HSE06 hybrid DFT predicts that CV2 [P-3m1, No. 164] ([0001], [1-100] shear strain component = +1.8%) has a lowest ω_opt(Γ) (< 0 if imaginary) of 184.2 cm-1.

PET-OMat-S (machine-learned potential) predicts that In2GaNSb2 [P-4m2, No. 115] has a lowest ω_opt(Γ) (< 0 if imaginary) of 28.30 cm-1.

DFT (PBEsol) predicts that Zr3RhGa5 [P-62m, No. 189] has a lowest ω_opt(Γ) (< 0 if imaginary) of 122.2 cm-1, a ρab (phonon-limited, 300 K) of 54.75 uOhm cm, a c-axis ρe-ph at 300 K of 36.05 uOhm cm, a dimensionless electron–phonon coupling λel-ph of 0.340 and an electron mean free path at 300 K of 5.472 nm.

PET-MAD-S 1.6 (machine-learned potential) predicts that La3ZnIn2 [P4/mmm, No. 123] ((001) biaxial strain, ε = +0.75%) has a lowest ω_opt(Γ) (< 0 if imaginary) of 46.00 cm-1.

r2SCAN meta-GGA gives Ir2Ni [P-3m1, No. 164] (+2% strain along [11-20], no Poisson relaxation) a lowest ω_opt(Γ) (< 0 if imaginary) of 90.36 cm-1.

SevenNet-0 (machine-learned potential) gives K2Cd2OSe2 [C2/m] (-1.5% biaxial strain in the (010) plane) a lowest ω_opt(Γ) (< 0 if imaginary) of 57.50 cm-1.

MACE-MPA-0 (machine-learned potential) gives TiNiCuAl [F-43m, No. 216] ((001) biaxial strain, ε = +0.5%) a lowest ω_opt(Γ) (< 0 if imaginary) of 117.1 cm-1.

DFT (PBEsol) predicts that TiNiAl2 [Cmcm] has a lowest ω_opt(Γ) (< 0 if imaginary) of 158.8 cm-1, a dimensionless electron–phonon coupling λel-ph of 0.273 and an electron mean free path at 300 K of 5.901 nm.

DFT (PBEsol) predicts that NaBC [P63/mmc, No. 194] (+3% (0001) biaxial strain, out-of-plane dimension fixed) has a lowest ω_opt(Γ) (< 0 if imaginary) of 150.3 cm-1.

DFT (PBEsol) gives Mg6Si2N [Fm-3m, No. 225] a lowest ω_opt(Γ) (< 0 if imaginary) of 50.13 cm-1.

HSE06 hybrid DFT gives YLa [P-3m1] a lowest ω_opt(Γ) (< 0 if imaginary) of 39.28 cm-1.

GFN1-xTB (tight binding) predicts that CGe2Si5 [P3m1, No. 156] ([11-20], [1-100] shear strain component = +2.25%) has a lowest ω_opt(Γ) (< 0 if imaginary) of 56.83 cm-1.

DFT (PBEsol) predicts that β-TiCu3 (uniaxial [010] strain of -2%) has a lowest ω_opt(Γ) (< 0 if imaginary) of 115.9 cm-1.

rVV10 gives VClBr3 [Pmn21, No. 31] (under 1 GPa pressure) a lowest ω_opt(Γ) (< 0 if imaginary) of 28.65 cm-1.

optB88-vdW predicts that WHf3S8 [P-6m2, No. 187] has a lowest ω_opt(Γ) (< 0 if imaginary) of 31.21 cm-1.

HSE06 hybrid DFT gives SrCd5 [P6/mmm] a lowest ω_opt(Γ) (< 0 if imaginary) of 39.31 cm-1.